DFT results

Al2O3, recoiling Al atom, corundum structure, bonded to 6 O, 190-atom cell at 0 K, kicked about 3° off [000-1], 61° from pointing at a bonded neighbour, on a line that passes 0.2 Å from the Al atom 3.8 Å ahead by r2SCAN molecular dynamics -> max. PKA displacement (E$_{PKA}$ = 4.8 eV) 1.83 Å, max. PKA displacement (E$_{PKA}$ = 5.76 eV) 1.90 Å, max. PKA displacement (E$_{PKA}$ = 6.91 eV) 1.98 Å, max. PKA displacement (E$_{PKA}$ = 8.29 eV) 2.05 Å, max. PKA displacement (E$_{PKA}$ = 9.95 eV) 2.13 Å, max. PKA displacement (E$_{PKA}$ = 11.9 eV) 2.20 Å
hafnium oxide HfO$_2$, Hf primary knock-on atom (PKA), monoclinic baddeleyite, a < b < c, β = 99°, 7-fold coordinated by O, 192-atom cell at 0 K, recoil about 3° off [001] and 31° from the nearest bond direction, path passing 1.1 Å from the O atom 1.8 Å ahead by r2SCAN molecular dynamics -> max. PKA displacement (E$_{PKA}$ = 11.9 eV) 1.46 Å, max. PKA displacement (E$_{PKA}$ = 14.3 eV) 1.77 Å, max. PKA displacement (E$_{PKA}$ = 17.2 eV) 2.18 Å, max. PKA displacement (E$_{PKA}$ = 20.6 eV) 2.61 Å, max. PKA displacement (E$_{PKA}$ = 24.8 eV) 3.00 Å, max. PKA displacement (E$_{PKA}$ = 29.7 eV) 3.32 Å